Computed values

MnLa₂BaO₅ [#140]; r²SCAN+U; density 6.45 g/cm³; energy above competing phases 3 meV/atom
Hf₃Sc₃Mg₂N₈ [#12]; r2SCAN; density 7.63 g/cm³; energy above competing phases 16 meV/atom; cohesive energy 6.47 eV/atom; states at Fermi level 0.11 per eV per atom
Ta₃HgSrTl₃O₁₄ [#166]; r²SCAN+rVV10; density 9.48 g/cm³; cohesive energy 5.58 eV/atom
B2O2S [P63/mcm]; r2SCAN; density 1.75 g/cm³; energy above competing phases 55 meV/atom; cohesive energy 5.98 eV/atom
HfGaCuS₄ [#91]; r2SCAN; density 5.44 g/cm³; energy above competing phases 98 meV/atom; cohesive energy 4.64 eV/atom
HfRb₂Te₃ [#15]; r²SCAN+rVV10; density 4.98 g/cm³; energy above competing phases 11 meV/atom; cohesive energy 3.81 eV/atom
Ac₂Pb₂O₇ [#227]; r²SCAN+rVV10; density 9.32 g/cm³; energy above competing phases -129 meV/atom; cohesive energy 5.44 eV/atom
Zr8Al4C7S5 [P3m1]; r2SCAN; density 5.00 g/cm³; energy above competing phases 116 meV/atom; cohesive energy 6.41 eV/atom; states at Fermi level 0.41 per eV per atom
La7Bi3O6S9 [Cm]; rev-vdW-DF2; density 5.60 g/cm³; energy above competing phases 59 meV/atom
TiW₃O₂₁P₄ [#7], no spin; r²SCAN+U; density 4.57 g/cm³
Bi₆Pb₃Ca₃Te₁₆ [#166]; r²SCAN+rVV10; density 7.02 g/cm³; energy above competing phases 63 meV/atom; cohesive energy 3.15 eV/atom; states at Fermi level 0.61 per eV per atom
Sn₅ZnHg₆Cu₁₁BTe₂₄ [#1]; HSEsol; density 6.81 g/cm³